First-principles data

| Formula | Symmetry | System | Theory | Remark | Result |
|---|---|---|---|---|---|
| Fe3Ni3Se8 | C2/m | - | LDA | - | shortest distance from Se to its first shell of neighbours 2.293 Å; longest distance from Se to its first shell of neighbours 2.468 Å |
| Cd5S4Se | Cm | - | r²SCAN | - | shortest distance from Se to its first shell of neighbours 2.638 Å; longest distance from Se to its first shell of neighbours 2.651 Å |
| In<sub>3</sub>Sb<sub>3</sub>SeTe<sub>8</sub> | Cm, #8 | - | PBE+D3(BJ) | - | shortest distance from Se to its first shell of neighbours 2.719 Å; longest distance from Se to its first shell of neighbours 2.755 Å |
| PbSeO3 | P21/m | - | rVV10 | - | shortest distance from Se to its first shell of neighbours 1.728 Å; longest distance from Se to its first shell of neighbours 1.752 Å |
| monoclinic Cr<sub>3</sub>Se<sub>4</sub> | - | - | PBE | - | shortest distance from Se to its first shell of neighbours 2.505 Å; longest distance from Se to its first shell of neighbours 2.655 Å |
| PbSe2O5 | P21/c | - | r²SCAN | - | shortest distance from Se to its first shell of neighbours 1.670 Å; longest distance from Se to its first shell of neighbours 1.855 Å |
| Mo<sub>4</sub>S<sub>6</sub>SeTe | Pm, #6 | - | PBE+D3(BJ) | - | shortest distance from Se to its first shell of neighbours 2.521 Å; longest distance from Se to its first shell of neighbours 2.523 Å |
| Ga2S2Se | P-3m1 | - | PBE+D3(BJ) | doubtful | shortest distance from Se to its first shell of neighbours 2.313 Å; longest distance from Se to its first shell of neighbours 2.313 Å |
| Cd3SeTe2 | Cm | - | PBEsol | - | shortest distance from Se to its first shell of neighbours 2.642 Å; longest distance from Se to its first shell of neighbours 2.675 Å |
| Sn4S7Se | Cm | - | PBE+D3(BJ) | - | shortest distance from Se to its first shell of neighbours 2.694 Å; longest distance from Se to its first shell of neighbours 2.698 Å |
| Hg<sub>6</sub>S<sub>2</sub>SeTe<sub>3</sub> | Cm, #8 | - | LDA | - | shortest distance from Se to its first shell of neighbours 2.631 Å; longest distance from Se to its first shell of neighbours 2.699 Å |
| SnGe<sub>7</sub>Se<sub>5</sub>Te<sub>3</sub> | Pm, #6 | - | rev-vdW-DF2 | - | shortest distance from Se to its first shell of neighbours 2.558 Å; longest distance from Se to its first shell of neighbours 2.786 Å |
| In6Se7 | P21/m | - | PBEsol | - | shortest distance from Se to its first shell of neighbours 2.655 Å; longest distance from Se to its first shell of neighbours 3.103 Å |
| Nb<sub>2</sub>W<sub>2</sub>SSe<sub>7</sub> | Pm, #6 | - | PBE+D3(BJ) | - | shortest distance from Se to its first shell of neighbours 2.531 Å; longest distance from Se to its first shell of neighbours 2.602 Å |
| Mg2CdZnSe4 | Pm | - | PBE | - | shortest distance from Se to its first shell of neighbours 2.489 Å; longest distance from Se to its first shell of neighbours 2.680 Å |
| Pt3TeSSe4 | Cm | - | r²SCAN+D3(BJ) | - | shortest distance from Se to its first shell of neighbours 2.506 Å; longest distance from Se to its first shell of neighbours 2.546 Å |
| Ge<sub>3</sub>SeTe<sub>2</sub> | C2/m, #12 | - | r²SCAN | - | shortest distance from Se to its first shell of neighbours 2.850 Å; longest distance from Se to its first shell of neighbours 2.874 Å |
| InVSe4 | P21/c | - | PBEsol | - | shortest distance from Se to its first shell of neighbours 2.441 Å; longest distance from Se to its first shell of neighbours 2.906 Å |
| BiSb<sub>3</sub>Se<sub>2</sub>Te<sub>4</sub> | Cm, #8 | - | PBEsol | - | shortest distance from Se to its first shell of neighbours 2.817 Å; longest distance from Se to its first shell of neighbours 3.091 Å |
| Cd<sub>4</sub>SSe<sub>2</sub>Te | Pm, #6 | - | r²SCAN | - | shortest distance from Se to its first shell of neighbours 2.628 Å; longest distance from Se to its first shell of neighbours 2.694 Å |
| SnGe<sub>7</sub>SSe<sub>7</sub> | Pm, #6 | - | rVV10 | - | shortest distance from Se to its first shell of neighbours 2.602 Å; longest distance from Se to its first shell of neighbours 2.835 Å |
| CdFeSe2 | Cm | - | PBEsol | - | shortest distance from Se to its first shell of neighbours 2.392 Å; longest distance from Se to its first shell of neighbours 2.623 Å |
| Hf<sub>2</sub>Sn<sub>2</sub>Se<sub>3</sub>S<sub>5</sub> | Cm, #8 | - | PBE+D3(BJ) | - | shortest distance from Se to its first shell of neighbours 2.668 Å; longest distance from Se to its first shell of neighbours 2.741 Å |
| Mo4S3Se4Te | Cm | - | r²SCAN+D3(BJ) | - | shortest distance from Se to its first shell of neighbours 2.517 Å; longest distance from Se to its first shell of neighbours 2.532 Å |
| Hf<sub>2</sub>ZrSe<sub>4</sub>Te<sub>2</sub> | C2/m, #12 | - | PBE+D3(BJ) | - | shortest distance from Se to its first shell of neighbours 2.659 Å; longest distance from Se to its first shell of neighbours 2.692 Å |
| PbCd<sub>6</sub>HgSe<sub>8</sub> | Pm, #6 | - | PBEsol | - | shortest distance from Se to its first shell of neighbours 2.626 Å; longest distance from Se to its first shell of neighbours 2.880 Å |
| Mo<sub>4</sub>S<sub>7</sub>Se | Pm, #6 | - | PBE+D3(BJ) | - | shortest distance from Se to its first shell of neighbours 2.520 Å; longest distance from Se to its first shell of neighbours 2.522 Å |
| HfZr<sub>3</sub>Se<sub>8</sub> | C2/m, #12 | - | PBE | - | shortest distance from Se to its first shell of neighbours 2.663 Å; longest distance from Se to its first shell of neighbours 3.009 Å |
| SnHgSeTe | Pmm2, #25 | +4.5% strain along the [010] axis, no transverse cell relaxation | r²SCAN | doubtful | shortest distance from Se to its first shell of neighbours 2.691 Å |
| W<sub>2</sub>Mo<sub>2</sub>Se<sub>7</sub>Te | Cm, #8 | - | r²SCAN+rVV10 | - | shortest distance from Se to its first shell of neighbours 2.519 Å; longest distance from Se to its first shell of neighbours 2.541 Å |
| Sn<sub>8</sub>S<sub>3</sub>Se<sub>3</sub>Te<sub>2</sub> | Pm, #6 | - | rev-vdW-DF2 | - | shortest distance from Se to its first shell of neighbours 2.760 Å; longest distance from Se to its first shell of neighbours 2.830 Å |
| Nb<sub>2</sub>Mo<sub>2</sub>Se<sub>5</sub>S | Pm, #6 | - | PBE | - | shortest distance from Se to its first shell of neighbours 2.450 Å; longest distance from Se to its first shell of neighbours 3.007 Å |